Within PBEsol, a substitutional Se impurity (Se_Ge) in α-Ge (q = +1, 1 unpaired spin) (remark: from a small supercell, whose images affect the defect strongly; the host's gap nearly or wholly closes in this functional; sensitive to a small gap between the defect's levels) is found to have a Se–Ge bond-stretching force constant (3 nearest Ge neighbours) of 2.4 eV/Å² and a Se–Ge stretching force constant for the 4th nearest Ge atom of 2.8 eV/Å².